interstitial Ga near the interface of amorphous Al2O3 on amorphous InGaZn4O7, 4.6 Å into the amorphous Al2O3 from interface 2, bonded to 4 O at charge +3, bonded to 1 O at charge +1 / TASK (remark: one site in one model; one charge is only metastable; includes a wider rearrangement of the stack; the defect moves or rebonds away from this site; not converged with the cell's size; its depth differs with its charge; the same calculation in HSE06 missed its lab check) / defect level (+3/+2) above E$_V$ of a-InGaZn$_4$O$_7$: 4.24 eV / defect level (+3/+1) above E$_V$ of a-InGaZn$_4$O$_7$: 3.18 eV
missing O atom with N added, near the boundary of amorphous HfO$_2$ on amorphous InGaZn$_4$O$_7$, at a depth of 0.2 Å in amorphous HfO$_2$ from interface 1 / HISS (remark: one site in one model; includes a wider rearrangement of the stack; the same calculation in HSE06 missed its lab check) / defect level (+4/+2) above E$_V$ of a-InGaZn$_4$O$_7$: 2.49 eV / defect level (+1/-1) above E$_V$ of a-InGaZn$_4$O$_7$: 3.20 eV